Simulation summary

Task: estimate the r2SCAN meta-GGA result for ZnBe2S3 (Fdd2).
Answer: hole mass (along a) 0.52 m_e, hole mass (along c) 0.79 m_e and hole mass (along b) 1.6 m_e

Task: estimate the r2SCAN meta-GGA result for double perovskite NaCa2IO6.
Answer: hole mass (along b) 14 m_e, hole mass (at 17° from the normal to the ab plane) 18 m_e and hole mass (at 17° from a) 22 m_e

Task: estimate the r2SCAN meta-GGA result for LiIrTl2H6 (P-3m1).
Answer: hole mass (in the ab plane) 1.1 m_e and hole mass (along c) 0.74 m_e

Task: estimate the r²SCAN+rVV10 result for C8H5ClN2O2 (P21/c).
Answer: hole mass (along b) 13 m_e and hole mass (along a) 20 m_e

Task: estimate the r²SCAN+rVV10 result for PtGeS4 (P2/m).
Answer: hole mass (normal to the ab plane) 0.45 m_e, hole mass (along b) 2.1 m_e and hole mass (along a) 2.4 m_e

Q: What does r2SCAN meta-GGA give for Cs4(HSeO4)(HSO4)3 (P1)?
A: The hole mass (at 3° from a) is 26 m_e and the hole mass (at 2° from the normal to the ab plane) is 44 m_e.

Q: What does r²SCAN+U give for PaMo5O16 (P2)?
A: The hole mass (at 4° from a) is 3.1 m_e, the hole mass (at 4° from the normal to the ab plane) is 17 m_e and the hole mass (along b) is 34 m_e.

Task: estimate the r2SCAN meta-GGA result for Sr2CeZnS5 (Cmc21).
Answer: hole mass (along c) 0.73 m_e, hole mass (along a) 1.0 m_e and hole mass (along b) 43 m_e

Q: What does r²SCAN+rVV10 give for TlAlSe2 (I4/mcm)?
A: The hole mass (in the ab plane) is 0.40 m_e and the hole mass (along c) is 3.8 m_e.

Q: What does r2SCAN meta-GGA give for SrLaAl3O7 (Cmm2)?
A: The hole mass (along c) is 3.1 m_e, the hole mass (along a) is 10 m_e and the hole mass (along b) is 15 m_e.

Task: estimate the r2SCAN meta-GGA result for Sr2SiO4 (Fddd).
Answer: hole mass (along b) 2.1 m_e, hole mass (along a) 3.1 m_e and hole mass (along c) 3.2 m_e

Task: estimate the r²SCAN+rVV10 result for C7H5KO5S (P-1).
Answer: hole mass (at 16° from b) 3.7 m_e, hole mass (at 15° from the normal to the bc plane) 12 m_e and hole mass (at 12° from the normal to the ab plane) 32 m_e

Q: What does r²SCAN+rVV10 give for C16H15NOS (Cc)?
A: The hole mass (at 12° from [10−1]) is 6.1 m_e, the hole mass (at 21° from c) is 14 m_e and the hole mass (along b) is 26 m_e.

Task: estimate the r2SCAN meta-GGA result for RbIF8 (P4/nmm).
Answer: hole mass (in the ab plane) 45 m_e

Task: estimate the r²SCAN+rVV10 result for BaAmCl6 (R-3).
Answer: hole mass (in the ab plane) 18 m_e and hole mass (along c) 2.7 m_e

Q: What does r²SCAN+rVV10 give for C18H17N3S2 (P21)?
A: The hole mass (along b) is 7.8 m_e, the hole mass (at 8° from a) is 8.7 m_e and the hole mass (at 8° from the normal to the ab plane) is 36 m_e.

Q: What does r2SCAN meta-GGA give for Na2Ca(CO3)2 (R-3)?
A: The hole mass (in the ab plane) is 6.6 m_e and the hole mass (along c) is 9.9 m_e.

Q: What does r2SCAN meta-GGA give for RaAl2As2O7 (R32)?
A: The hole mass (in the ab plane) is 8.7 m_e and the hole mass (along c) is 3.4 m_e.

Q: What does r²SCAN+rVV10 give for Na3NpSb2Se6 (C2/m)?
A: The hole mass (at 4° from [101]) is 4.5 m_e and the hole mass (along b) is 29 m_e.

Q: What does r2SCAN meta-GGA give for AgMgHg2F8 (P-1)?
A: The hole mass (at 11° from [01−1]) is 9.2 m_e and the hole mass (at 13° from the normal to the bc plane) is 19 m_e.

Task: estimate the r²SCAN+rVV10 result for CsTl2AcBr6 (R3).
Answer: hole mass (in the ab plane) 1.3 m_e and hole mass (along c) 1.9 m_e

Task: estimate the r²SCAN+rVV10 result for Cs2KBr3 (P-3m1).
Answer: hole mass (in the ab plane) 5.2 m_e and hole mass (along c) 5.2 m_e

Q: What does r²SCAN+rVV10 give for Cu2P8Se3I2 (Pbcm)?
A: The hole mass (along c) is 3.6 m_e, the hole mass (along b) is 8.6 m_e and the hole mass (along a) is 15 m_e.

Task: estimate the r²SCAN+U result for Mn6O7F5 (Amm2).
Answer: hole mass (along c) 1.3 m_e, hole mass (along b) 8.7 m_e and hole mass (along a) 44 m_e

Task: estimate the r2SCAN meta-GGA result for MnPaPu2O8 (P-1).
Answer: hole mass (at 15° from [01−1]) 2.5 m_e, hole mass (at 17° from [011]) 5.1 m_e and hole mass (at 5° from a) 8.7 m_e

Q: What does r2SCAN meta-GGA give for SrAgCrSe3 (P21/m)?
A: The hole mass (along b) is 0.26 m_e, the hole mass (along a) is 1.2 m_e and the hole mass (normal to the ab plane) is 27 m_e.

Q: What does r2SCAN meta-GGA give for KMg(NH)(NH2) (Pnma)?
A: The hole mass (along b) is 0.65 m_e and the hole mass (along c) is 48 m_e.

Task: estimate the r²SCAN+rVV10 result for C2H7N7O (P21/c).
Answer: hole mass (at 4° from a) 19 m_e

Task: estimate the r²SCAN+rVV10 result for IOF3 (P212121).
Answer: hole mass (along b) 0.91 m_e, hole mass (along c) 2.7 m_e and hole mass (along a) 3.9 m_e

Task: estimate the r²SCAN+rVV10 result for Cs3NdSm2Te6 (C2/m).
Answer: hole mass (along b) 0.39 m_e, hole mass (along a) 0.39 m_e and hole mass (normal to the ab plane) 2.5 m_e

Task: estimate the r²SCAN+rVV10 result for C6H4CaN2O5 (P21/c).
Answer: hole mass (along b) 4.0 m_e, hole mass (at 8° from [101]) 8.7 m_e and hole mass (at 17° from [10−1]) 17 m_e

Q: What does r2SCAN meta-GGA give for NdBO3 (P-1)?
A: The hole mass (at 6° from [1−1−1]) is 1.8 m_e, the hole mass (at 6° from [01−1]) is 2.4 m_e and the hole mass (at 22° from [111]) is 11 m_e.